Simulation summary

crystal & space group & case & theory & remark & result \\
\hline
pre-reaction complex of the gas-phase ligand exchange WH$_2$Cl$_4$ + AlH$_3$ → WH$_3$Cl$_3$ + AlH$_2$Cl & - & singlet & r2SCAN-D4//ωB97X-D3(BJ) & not checked against measurements & enthalpy at 298 K relative to the separated reactants -113.5 kJ/mol \\
Cu$_2$O (dicopper oxide) & Pn$\bar{3}$m & Na incorporated on the Cu sublattice next to a H interstitial, in its lowest form at each charge & DD-r2SCAN & the supercell may bias an open shell's anisotropy; not checked against measurements & slope of the formation energy with tensile biaxial strain in the (001) plane (charge 0, minimum over orientations) -33 meV/%; slope of the formation energy with tensile biaxial strain in the (001) plane (charge 0, maximum over orientations) 11 meV/%; slope of the formation energy with tensile strain under uniaxial stress along [110] (charge 0, minimum over orientations) -18 meV/%; slope of the formation energy with tensile strain under uniaxial stress along [110] (charge 0, maximum over orientations) 17 meV/% \\